DFT results

| crystal | space group | functional | result | measured |
|---|---|---|---|---|
| orthorhombic RbF·H₂O | Pnma, #62 | r2SCAN+rVV10 | density 3.02 g/cm³; energy above competing phases -16 meV/atom; cohesive energy 3.67 eV/atom | - |
| orthorhombic Co₄Mg₉La₁₁ | Cmmm, #65 | r2SCAN | density 4.83 g/cm³; energy above competing phases 59 meV/atom; cohesive energy 3.28 eV/atom; states at Fermi level 0.71 per eV per atom | - |
| orthorhombic Sc₂CaO₄ | Pnma, #62 | r2SCAN | density 3.92 g/cm³; energy above competing phases -17 meV/atom; cohesive energy 6.76 eV/atom | density = 3.89 g/cm³ |
| tetragonal Ni₈Mo | I4/mmm, #139 | PBEsol | density 9.64 g/cm³; energy above competing phases -5 meV/atom; states at Fermi level 1.19 per eV per atom | - |
| Sc5Co2In4 | Pbam | r2SCAN | density 6.13 g/cm³; energy above competing phases 2 meV/atom; cohesive energy 4.05 eV/atom; states at Fermi level 0.48 per eV per atom | - |
| orthorhombic SnLa₄Te₃ | Cmmm, #65 | r2SCAN | density 6.29 g/cm³; energy above competing phases 6 meV/atom; states at Fermi level 0.45 per eV per atom | - |
| orthorhombic Sc₂S₃ | Fddd, #70 | r2SCAN+rVV10 | density 2.94 g/cm³; cohesive energy 5.75 eV/atom | density = 2.917 g/cm³ (x-ray), cohesive energy = 5.71 eV per atom (heats of formation) |
| CaCdGe2As4 | I-4 | r2SCAN+rVV10 | density 4.79 g/cm³; energy above competing phases 136 meV/atom; cohesive energy 3.29 eV/atom | - |
| monoclinic Zn₃LiKO₄ | Cm, #8 | r2SCAN | density 4.61 g/cm³; energy above competing phases -6 meV/atom; cohesive energy 3.71 eV/atom | - |
| rhombohedral Sr₆MgZrB₆O₁₈ | R3̄, #148 | r2SCAN | density 4.22 g/cm³; energy above competing phases 18 meV/atom; cohesive energy 6.41 eV/atom | - |
| orthorhombic Cu₅Pd₂Mn | Pbam, #55 | r2SCAN | density 9.50 g/cm³; energy above competing phases 21 meV/atom; cohesive energy 4.03 eV/atom; states at Fermi level 0.26 per eV per atom | - |
| orthorhombic Pd₆Nd₃Sb₅ | Pmmn, #59 | r2SCAN | density 9.13 g/cm³; energy above competing phases -5 meV/atom; states at Fermi level 0.42 per eV per atom | - |
| monoclinic Hg₂MgTe₃ | Cc, #9 | r2SCAN+rVV10 | density 6.53 g/cm³; energy above competing phases 13 meV/atom; cohesive energy 2.24 eV/atom | - |
| monoclinic Al₂Mn₃Ge | C2/m, #12 | r2SCAN | density 5.82 g/cm³; energy above competing phases 21 meV/atom; cohesive energy 3.70 eV/atom; states at Fermi level 0.41 per eV per atom | - |
| orthorhombic ZnHg₂O₃ | Cmc2₁, #36 | r2SCAN | density 9.26 g/cm³; energy above competing phases 115 meV/atom; cohesive energy 2.52 eV/atom; states at Fermi level 0.022 per eV per atom | - |
| tetragonal Ni₄ScP₂ | P4₂/mnm, #136 | r2SCAN | density 6.75 g/cm³; energy above competing phases -34 meV/atom; cohesive energy 5.06 eV/atom; states at Fermi level 0.68 per eV per atom | - |